DFT results

Calculations on the band of the O-H stretch of hydrogen-bonded OH bonded to Si (the lower in wavenumber of 2 such; one mode per cell) at the reacting site after the step Ge-O-H* + Hf(NMe2)4 → Ge-O-Hf(NMe2)3* + HNMe2 (earlier: GeCl4 binds at O-H and loses Cl as HCl, then H2O replaces the grafted group's Cl with OH, releasing HCl (three times)) on hydroxylated α-cristobalite SiO2(101) (single silanols, 4.9 OH/nm²) (slab model with a cell area of 1.6 nm²) with r2SCAN+rVV10 (remark: such values missed their lab check in r2SCAN+rVV10; the product may have lower forms) yield a harmonic vibrational frequency of 3164 1/cm and a harmonic wavenumber with deuterium substituted for hydrogen of 2311 1/cm.